| Crystal | Space group | Theory | Formation energy [eV/atom] | experiment |
|---|---|---|---|---|
| KPb2SbTe4 | R3m | r2SCAN+rVV10 | -0.55 | - |
| HfWB₂ | No. 38 | PBEsol | -0.72 | - |
| HfTiCH2 | P3m1 | r2SCAN | -0.84 | - |
| ScAl2C2 | P-3m1 | r2SCAN | -0.42 | - |
| Li3Pt2Bi | P-4m2 | PBE | -0.30 | - |
| Al2SeS2 | I41md | HSE06+D3 | -1.10 | - |
| K₃NaMo₂O₈ | No. 15 | r2SCAN | -2.28 | - |
| LiCa₃Ag₂Pb₃ | No. 187 | r2SCAN | -0.51 | - |
| CuTe | No. 164 | r2SCAN+rVV10 | -0.06 | CuTe (Pmmn): formation enthalpy = -6 kcal/mol (298 K) |
| Ba₂Rh₃Pt | No. 166 | r2SCAN | -0.37 | - |
| NaLiIn5 | P4/mmm | r2SCAN | -0.16 | - |
| KHgSb | P-6m2 | r2SCAN+rVV10 | -0.42 | - |